amorphous InGaZnO4 of low density (5.24 g/cm³), O atom (bonded to 2 In and 1 Zn; to 1 In and 2 Zn without the defect; 2.58 Å from the defect) at an O vacancy holding two H (charge 0; as two H on metals; the missing O was bonded to 2 Ga and 1 Zn; nearest metals Zn at 1.7 Å, Ga at 2.0 Å, Ga at 2.7 Å, Zn at 2.8 Å and Zn at 3.5 Å) by DFT (r2SCAN) (remark: such values missed their lab check; a learned potential made the glass; includes a lasting rearrangement of the glass) → NQCC C_Q for ¹⁷O 3.76 MHz, asymmetry parameter η of the electric field gradient tensor 0.55